Computed values

BEEF-vdW + harmonic transition-state theory on rescaled rev-vdW-DF2 geometries and vibrations gives inward migration of atomic phosphorus at the (10-11) surface of ruthenium (1.5 P atoms/nm² coverage, out of the favoured surface site into the favoured site 2.15 to 4.3 Å below the surface) (remark: not checked against measurements; the saddle leads to a state with a displaced host atom) a log₁₀(k/s⁻¹) at 200 °C of -45.3, a log₁₀(k/s⁻¹) at 300 °C of -35.3 and a log₁₀(k/s⁻¹) at 400 °C of -28.2.